Computed values

HISS run on rhombohedral Zr5S8 (R-3m) (remark: doubtful) finished: average DOS within approximately ±0.4 eV of the Fermi level = 0.304 states/eV per atom
HLE17 run on monoclinic Rb3RhCl5F (Cm) (remark: doubtful) finished: CBM effective mass = 3.38 m_e
TASK run on hexagonal Te2Se (P63mc), sheet, layer count 2 finished: hole effective mass mh* harmonically averaged over directions = 0.936 m_e
hybrid DFT (HSE06) run on InNiF6 (R-3), (10-10) surface, 7.3 Å film finished: magnetic moment = 0.23 μB/atom
HSE06+D3 run on RhBr3 (C2/m), sheet, 2 layers finished: avg. NN distance rNN = 2.475 Å, distance between the outermost atomic planes = 9.072 Å, mean spacing of neighbouring layers = 6.276 Å
DFT (LDA) run on tetragonal VFePt2 (P4/mmm), neutral antisite vanadium on the iron sublattice, calculated in a cell of 32 atoms (remark: doubtful) finished: average DOS within approximately ±0.4 eV of the Fermi level = 0.942 states/eV per atom, spin polarization around the Fermi energy = -37.47 %, M_tot per cell = 7.976 μB, largest on-site spin moment = 2.132 μB
r²SCAN+SOC run on CaLaPdAu (F-43m) finished: atomic volume = 24.2 Å^3/atom
PET-OMat-S (machine-learned potential) run on MgFe2 (P63/mmc) finished: formation energy per atom = 0.08 eV atom⁻¹
DSH run on Ru2Ge3 (P-4c2), S substituting for Ge (5-fold site), 1 in 24 finished: calculated largest Eg near the Fermi energy = 0.491 eV, calculated energy separation between the highest filled and lowest empty states = 0.125 eV; vs lab value: undoped Ru2Ge3 (tetragonal (high-temperature), P-4c2): band gap 0.34 eV (high-temperature phase, from resistivity, resistivity vs temperature)
DFT (LDA) run on A15 Nb3Au finished: average DOS within approximately ±0.4 eV of the Fermi level = 1.187 states/eV per atom
revPBE0 run on monoclinic K2H2MnOF5 (P21/m), neutral oxygen vacancy, calculated in a cell of 44 atoms (remark: not the ground state) finished: calculated energy separation between the highest filled and lowest empty states = 3.987 eV, M_tot per cell = 16 μB, largest on-site spin moment = 3.471 μB
DFT (r2SCAN) run on trigonal MgYNi2Ga2 (P-3m1) finished: formation energy per atom = -0.53 eV atom⁻¹
DFT (r2SCAN) run on rhombohedral ordered Ca2NBr0.5I0.5 (R-3m), tellurium replacing bromine, site fraction 1/4 finished: unit-cell parameter a = 3.772 Å, lattice parameter c = 42.54 Å, average distance from the dopant site to its 6 nearest neighbors = 3.106 Å, volumetric strain based on volume per atom = 1.339 %
DFT (LDA) run on rhombohedral ZnInAsTe (11-20) (R3m), 8.6 Å thick layer finished: electron affinity = 4.11 eV
HSE06+D3(BJ) run on trigonal TaPt2S3Se3 (P3m1), neutral antisite sulfur on the selenium sublattice (site 2 of 3), calculated in a cell of 36 atoms finished: average DOS within approximately ±0.4 eV of the Fermi level = 0.174 states/eV per atom
CAM-B3LYP run on orthorhombic MgCdZn4Te6 (Pmm2), neutral tellurium vacancy (site 5 of 6), calculated in a cell of 24 atoms finished: calculated largest Eg near the Fermi energy = 4.707 eV, calculated energy separation between the highest filled and lowest empty states = 4.707 eV
DFT (r2SCAN) run on Ir3Ni, (100) film, ≈8-Å-thick layer finished: average DOS within approximately ±0.2 eV of the Fermi level = 1.546 states/eV per atom
r²SCAN+D3(BJ) run on monoclinic AsSBr (P21/m) finished: hole effective mass mh* harmonically averaged over directions = 1.143 m_e
DFT (r2SCAN) run on rhombohedral PtNi3GeSi3 (R3), neutral platinum vacancy, calculated in a cell of 32 atoms finished: average DOS within approximately ±0.4 eV of the Fermi level = 0.391 states/eV per atom
r²SCAN+SOC run on Mg3Zr2 (R-3m) (remark: doubtful: it includes the strain energy of another functional's geometry) finished: formation energy per atom = 0.03 eV atom⁻¹
PET-MAD-S 1.6 (machine-learned potential) run on tetragonal Ta3RhPt2 (P4/mmm) finished: C44 = 99.83 GPa, Poisson's ratio (Voigt–Reuss–Hill average) = 0.322, vL (polycrystal) = 4.446 km s⁻¹, polycrystalline shear wave velocity = 2.277 km s⁻¹, elastic-constant Debye temperature TD = 301.5 K
DFT (r2SCAN) run on triclinic AuSb2F12 (P-1) (remark: doubtful: a missing or small moment may come from starting with too little spin, or none) finished: average DOS within approximately ±0.4 eV of the Fermi level = 0.181 states/eV per atom
hybrid DFT (HSE06) run on tetragonal Pd4Cu5 (110) (I4/mmm), 22.6 Å thick layer finished: average DOS within approximately ±0.2 eV of the Fermi level = 0.257 states/eV per atom
SCAN+rVV10 run on orthorhombic YTaIr2Sb2 (Pmn21) finished: hole effective mass mh* harmonically averaged over directions = 0.676 m_e